Simulation summary

RPBE//rev-vdW-DF2 gives Ir(C2H4)Cp adsorbed on Al/Ir-terminated IrAl(110) (remark: the same calculation in rev-vdW-DF2 missed its lab check) a ΔEf (vs. Ir(s), CH4(g), H2(g)) of 9.05 eV. PBEsol gives (Al, Ta)-codoped t-HfO2 (P42/nmc) with dopants on 6.25% and 6.25% of cation sites, respectively (in-plane cell vectors of the polar phase's (001) plane scaled by 0% biaxial strain, own orientation of lowest energy, one special quasi-random Hf28Al2Ta2O64 cell) (remark: the same calculation in r2SCAN+rVV10 missed its lab check; the tetragonal cell is distorted, and is tetragonal only on average) a mean static dielectric constant at fixed strain of 24.1, a static permittivity normal to the film at fixed strain, with its fourfold axis in the film's plane of 28.8, a minimum principal static dielectric constant (clamped, constant strain) of 17.1, an intermediate principal value of the clamped static dielectric tensor of 26.3 and a highest principal static relative permittivity at constant strain of 29.0. PBE0-D3(BJ)//ωB97X-D3(BJ) gives the gas-phase reaction HfCl4 + cyclo[NHSiH2NHSiH2] → Hf(NHSiH2NHSiH2Cl)Cl3 (second reactant: a molecular model of a silazane ring of two Si; surface modeled: silicon nitride) (remark: not checked against measurements; a structure keeps a stray imaginary mode) a H(TS) − H(separated reactants) at 298 K on the singlet (S = 0) surface of -27.8 kJ/mol. r2SCAN+rVV10//rev-vdW-DF2 predicts that the bond scission of adsorbed AlHI2 that gives AlHI* and I* on molybdenum (110) (remark: this method puts whole depositions too far uphill; a bond is so stretched that an adsorbate may be little more than its pieces; an adsorbate has partly split) has a reaction energy with each species adsorbed separately of -0.15 eV. scalar-relativistic LDA predicts that an isolated pair of neutral Al and Sb atoms (lowest electronic state found, head-on collision, by centre-of-mass energy) (remark: not checked against measurements) has a distance of closest approach r0 at E = 1000 eV of 0.539 Å. PBE0-D3(BJ)//ωB97X-D3(BJ) predicts that dissociative ionization of gaseous RuI(CO)4 to RuI(CO)3⁺ + CO + 2e⁻ by electron impact (remark: not checked against measurements) has a thermochemical threshold Eth(0 K) of 9.11 eV. HISS gives a regular O atom near the interface of amorphous Al2O3 on β-Ga2O3(-201) (3.4 Å into the amorphous Al2O3 from interface 1, total charge +1, reaction: O-H → H on another O, sought towards the channel's middle) (remark: one path at one site in one model; not checked against measurements) an ETS − EFS of 0.12 eV. r2SCAN on HSE06 geometries predicts that the H_i–N_O center in rutile GeO2 (charge +1, spin 1/2, about Cs symmetry, nucleus: O with 3 Ge at 1.88 to 1.91 Å, 2.68 Å from the atom with the most spin, mean of 2 alike) has a ¹⁷O NQCC of 7.50 MHz and a spin density integrated over the atom's Voronoi cell of 0.013 electrons. HSE06 (partly with r2SCAN force constants) + T-matrix and Boltzmann transport predicts that the C_Al defect in zinc blende AlAs (charge +1, defect conc. 1E20 cm-3, w/o free-carrier scattering) (remark: the same calculation in r2SCAN missed its lab check on dopants that give free carriers) has a lattice thermal conductivity κL at 300 K in the mass-only approximation for defect scattering of 91.2 W/(m·K). LAK on r2SCAN geometries predicts that an O atom (bonded to 3 Ga; 3.27 Å from the defect) at an O vacancy (charge 0; the missing O was bonded to 3 Ga; nearest metals Ga at 1.6 Å, Ga at 1.7 Å, Ga at 2.4 Å, Ga at 2.8 Å and Ga at 3.2 Å) in a-In–Ga–Zn–O with cation ratio In:Ga:Zn = 1:4:1 (remark: such values missed their lab check; a learned potential made the glass) has a ¹⁷O NMR quadrupolar coupling parameter C_Q of 5.61 MHz. r2SCAN predicts that the N_O–F_O center in Si2N2O [Cmc21, No. 36] (charge 0, atom: Si with 4 N at 1.62 to 1.79 Å, 1.6 Å from the defect) has a Si Bader charge q (ground state) of 3.08 e and a defect-induced change in the Bader charge on silicon of -0.05 e. ωB97X-D3(BJ) predicts that the gas-phase oxidative addition Rh(acac) + HI → RhH(acac)I (acac: acetylacetonate) (remark: a ground state's spin is unsure) has a first reactant's Hirshfeld charge on rhodium of 0.36 e.